Simulation summary

According to PBEsol, orthorhombic MoIr (Cmmm) has a D(E) averaged from about 0.2 eV below to about 0.2 eV above E$_{F}$ of 0.824 states/eV per atom and an average Fermi velocity of 4.017 10⁵ m/s.